First-principles data

With PET-MAD-S 1.6 (machine-learned potential), we obtain for Zr_Ta in HfN6Nb3Ta2 (space group P-6m2) (1 in 8) a substitution energy of -1.27 eV.